* amorphous InGaZnO4, O atom (bonded to 3 In and 1 Ga; 3.81 Å from the defect) at interstitial H (charge -1; as H on metal; nearest metals Zn at 1.7 Å, In at 1.9 Å, Zn at 2.4 Å, In at 3.1 Å and Ga at 3.5 Å): LAK on r²SCAN geometries (remark: such values missed their lab check; a learned potential made the glass; usually not the lowest form at this charge) ¹⁷O quadrupole coupling constant (C_Q) 2.15 MHz